wurtz-stannite CdAg$_2$SiS$_4$ | HSE06 with spin-orbit coupling | excess of the least direct gap over the band gap by HSE06 with spin-orbit coupling 0.00 eV | narrowing of HSE06's band gap by spin-orbit coupling 0.01 eV